Computed values

an O vacancy near the interface of amorphous SiO2 on amorphous InGaZnO4 (5.3 Å into the amorphous InGaZnO4 from interface 2, at a site bonded to 2 In + 2 Zn) was studied in TASK (remark: one site in one model; the glass itself may hold the carrier; not converged with the cell's size; a lower structure may be missing; the same calculation in HSE06 missed its lab check), where its (+2/0) charge transition level above the VBM of amorphous InGaZnO₄ equals 2.45 eV.

Within HSE06, an O vacancy with added 2 H near the interface of amorphous Al2O3 on amorphous InGaZnO4 (6.6 Å into the amorphous InGaZnO4 from interface 2) (remark: one site in one model; the glass itself may hold the carrier; the passivant doesn't stay bonded at the defect; a nearby site is lower; a lower state of another sort isn't counted; includes a wider rearrangement of the stack; an unsure charge correction; this method missed its lab check) is found to have a (+4/+2) charge transition level above the VBM of amorphous InGaZnO₄ of 2.56 eV.